compound	symmetry	system	theory	remark	result	observed
ordered Hf0.5Zr0.5Si	P4/mmm	+2% uniaxial strain along [100]	SCAN	-	average DOS within approximately ±0.2 eV of the Fermi level 0.211 states/eV per atom; avg. Fermi velocity v_F 4.103 10⁵ m/s; energy relative to the unstrained structure 1.788 meV atom⁻¹; uniaxial stress (tension positive) 1.575 GPa	-
BaFeGeO6	P312	on the lattice of BaRuGeO6	r²SCAN	doubtful	average DOS within approximately ±0.2 eV of the Fermi level 0.708 states/eV per atom	-
CdSe	P63/mmc	started as NiAs type	GGA-PBEsol	-	average DOS within approximately ±0.2 eV of the Fermi level 0.058 states/eV per atom	-
Hf5AlRh4	P4/mmm	at 1.5 GPa	r²SCAN	-	average DOS within approximately ±0.2 eV of the Fermi level 0.747 states/eV per atom	-
Pt2Ir3Al5	P4/mmm	-	rSCAN	-	average DOS within approximately ±0.2 eV of the Fermi level 0.205 states/eV per atom	-
Sr2ErPt4Ga3	P-4m2	-	GGA-PBEsol	-	average DOS within approximately ±0.2 eV of the Fermi level 1.018 states/eV per atom; spin polarization near E_F -50.24 %; largest on-site spin moment 2.556 μ_B	-
Ti3CoPd2Ge3	Amm2	+1% biaxial strain in the (001) plane	r²SCAN	-	average DOS within approximately ±0.2 eV of the Fermi level 0.750 states/eV per atom; energy relative to the unstrained structure 2.221 meV atom⁻¹; average in-plane normal stress (+ tensile, − compressive) 2.472 GPa	-
InGaSe2Te	Cm	-	v2-sregTM	-	average DOS within approximately ±0.2 eV of the Fermi level 0.104 states/eV per atom	-
PtPdHgIn	Pmmm	at 16 GPa	WC	-	average DOS within approximately ±0.2 eV of the Fermi level 0.409 states/eV per atom; avg. Fermi velocity v_F 6.968 10⁵ m/s	-
Pb4PtSe2Te3	I4mm	-	r²SCAN	-	average DOS within approximately ±0.2 eV of the Fermi level 0.227 states/eV per atom	-
TiCo2P2	I4/mmm	on the lattice of ZrCo2P2	GGA-PBEsol	-	average DOS within approximately ±0.2 eV of the Fermi level 0.651 states/eV per atom; spin polarization near E_F 15.06 %; largest on-site spin moment 0.464 μ_B; E_MAE (easy axis > 0) 0.013 meV atom⁻¹; K_u 0.173 MJ/m³; orbital part of the moment on the most strongly magnetic element 0.016 μ_B	-
V3CrAl2C2	P3m1	-	r²SCAN	-	average DOS within approximately ±0.2 eV of the Fermi level 0.564 states/eV per atom	-
PbAs	P-3m1	-	r²SCAN	-	average DOS within approximately ±0.2 eV of the Fermi level 0.273 states/eV per atom; avg. Fermi velocity v_F 6.777 10⁵ m/s	-
Sc2TiInO6	R3	on the lattice of Sc2TiBiO6	DFT-LDA	-	average DOS within approximately ±0.2 eV of the Fermi level 0.449 states/eV per atom	-
L12-ordered CoPt3	-	-1% biaxial strain in the (110) plane	PBEsol+SOC	-	average DOS within approximately ±0.2 eV of the Fermi level 1.359 states/eV per atom; largest on-site spin moment 1.823 μ_B; magnitude of the largest atomic orbital magnetic moment 0.054 μ_B	unstrained CoPt3 (L1_2 ordered, Pm-3m): ordered moment 1.64 μB (for Co, bulk, chemically ordered, polarized neutron scattering)
Hf2VS6	R-3	at 1 GPa	AM05+SOC	doubtful	average DOS within approximately ±0.2 eV of the Fermi level 0.501 states/eV per atom	-
CoCu3Al2	P4mm	-	optB88-vdW	-	average DOS within approximately ±0.2 eV of the Fermi level 0.405 states/eV per atom	-
GePbC	I41md	-	DFT-LDA	-	average DOS within approximately ±0.2 eV of the Fermi level 0.477 states/eV per atom	-
NbS2	R-3m	-1.2% biaxial strain in the (0001) plane	rVV10	-	average DOS within approximately ±0.2 eV of the Fermi level 0.616 states/eV per atom; avg. Fermi velocity v_F 4.211 10⁵ m/s; energy relative to the unstrained structure 3.022 meV atom⁻¹; average in-plane normal stress (+ tensile, − compressive) -2.060 GPa	-
ordered ZrS0.5Te1.5	Pm	on the lattice of Ti2STe3	rev-vdW-DF2	-	average DOS within approximately ±0.2 eV of the Fermi level 0.372 states/eV per atom	-
Co6CuAg	Pmm2	-	r²SCAN	-	average DOS within approximately ±0.2 eV of the Fermi level 0.669 states/eV per atom; spin polarization near E_F -57.86 %; largest on-site spin moment 2.041 μ_B	-
Nb3Co3Pt2	Pmm2	-	HSE	-	average DOS within approximately ±0.2 eV of the Fermi level 0.375 states/eV per atom; spin polarization near E_F 6.34 %; largest on-site spin moment 2.215 μ_B	-
Pd2C	I4/mcm	on the lattice of Pd2B	HSE	-	average DOS within approximately ±0.2 eV of the Fermi level 0.228 states/eV per atom	-
Nb3Au2	I4/mmm	-1.5% uniaxial strain along [001]	AM05	-	average DOS within approximately ±0.2 eV of the Fermi level 0.670 states/eV per atom	-
Al3As2Sb	Immm	-	GGA-PBEsol	-	average DOS within approximately ±0.2 eV of the Fermi level 0.332 states/eV per atom; shear modulus (VRH average) 35.80 GPa; Hill Young's modulus E_H 93.38 GPa; Poisson's ratio ν_H in the Hill approximation 0.304; polycrystalline P-wave velocity 5.071 km s⁻¹; transverse wave speed c_T in a polycrystalline solid 2.691 km s⁻¹	-
TaWIrNi5	Amm2	-	r²SCAN	-	average DOS within approximately ±0.2 eV of the Fermi level 0.632 states/eV per atom	-
PdPbS4	P2/m	-	DFT-LDA	-	average DOS within approximately ±0.2 eV of the Fermi level 0.317 states/eV per atom	-
IrIn4	Im-3m	-	PBEsol+SOC	-	average DOS within approximately ±0.2 eV of the Fermi level 0.789 states/eV per atom	-
Au5Zn4Pb	P4/mmm	-	LAK	-	average DOS within approximately ±0.2 eV of the Fermi level 0.263 states/eV per atom	-
AlBPSb	Pm	-	MS-B86bl	-	average DOS within approximately ±0.2 eV of the Fermi level 0.091 states/eV per atom	-
AgCu3	P4/nmm	-	WC	-	average DOS within approximately ±0.2 eV of the Fermi level 0.291 states/eV per atom	-
TiTe2	P63mc	-	optB86b-vdW+SOC	-	average DOS within approximately ±0.2 eV of the Fermi level 0.536 states/eV per atom	-